First-principles data

r²SCAN+rVV10 predicts that the reaction GaCH3(g) + H* → GaH(CH3)* (insertion in a surface bond) at a surface P atom on H-covered In$_{0.5}$Ga$_{0.5}$P(001)-2×2 (dimers with one H each, 1.28 nm² simulation cell) (remark: one random arrangement of the alloy) has a zero-point correction to the activation barrier (from the adsorbed state) of -0.08 eV, a zero-point correction to the transition-state energy (relative to the separated reactants) of -0.03 eV, a zero-point correction to the adsorption energy before reaction of 0.05 eV and a zero-point correction to the reaction energy (from the separated reactants to the product) of 0.05 eV.
LDA predicts that antiparallel bilayer PtS$_{2}$ sliding from AbC AcB to AbC BaC stacking (vertical pressure P$_{z}$ = 1 GPa, site labels in bottom-up order, uppercase anions) (remark: not checked against measurements) has a lattice constant (fixed at the lone layer's) of 3.519 Å, a change in the electrostatic potential step (vacuum above minus below) of -311.3 mV, a switchable 2D polarization (half the magnitude of the change in the vertical dipole per area) of 1.378 pC/m, a sliding barrier of 39.34 meV per unit cell, a sliding barrier per area of 3.669 meV/Å² and a peak interlayer shear stress of 916 MPa.
HSE06 on r²SCAN+rVV10 geometries gives wurtzite AlN with 16.7% Zn and 8.33% Ta on the cation sublattice (stress-free, single Al$_{36}$Zn$_{8}$Ta$_{4}$N$_{48}$ special quasirandom structure, lowest-barrier path found without constraints for polarization reversal in 48 formula units) (remark: not checked against measurements) a switching barrier of 77.8 meV per formula unit.
RPBE//rev-vdW-DF2 gives the reaction Al(C2H5)2(acac)* → Al(C2H5)(acac)* + C2H5* on Al/Ir-terminated IrAl(110) (acac: acetylacetonate) (remark: a bond is so stretched that an adsorbate may be little more than its pieces; the reactant is unbound in this method, so this means little) an activation barrier from the adsorbed reactant of 0.25 eV.
r²SCAN with semicore states predicts that a Zn atom (bonded to 4 O at 1.92 to 2.03 Å) in amorphous indium zinc oxide with an atomic In:Zn ratio of 1:2 (defect-free, melt-quenched sample 2) (remark: such values missed their lab check; a learned potential made the glass; the sign means little, as η is near 1) has a quadrupole coupling C_Q of ⁶⁷Zn of 12.5 MHz.
harmonic transition-state theory on RPBE//rev-vdW-DF2 gives Nb(CH$_{3}$)$_{3}$Cl$_{2}$* → Nb(CH$_{3}$)$_{2}$Cl$_{2}$* + CH$_{3}$* on Si-terminated NbSi$_{2}$(10$\bar{1}$2) (remark: the reactant is unbound in this method, so this means little) a log10 of the forward rate constant in s⁻¹ (200 °C) of 11.6, a log10 of the forward rate constant in s⁻¹ (300 °C) of 11.9 and a log10 of the forward rate constant in s⁻¹ (400 °C) of 12.1.
ωB97X-D3(BJ) gives gaseous Lu(OH)3 (name: trihydroxolutetium) a Hirshfeld charge on the Lu atom of 0.95 e and a Hirshfeld charge on each hydroxo ligand of -0.32 e.
r²SCAN + Boltzmann transport with a constant mean free path predicts that Rh$_{3}$ScB in Pm$\bar{3}$m, #221 (cell and coordinates from the r²SCAN meta-GGA) (remark: this method missed its lab check) has an ordinary weak-field Hall coefficient at 295 K (negative if electron-like) of 1.22 ×10⁻¹⁰ m³/C.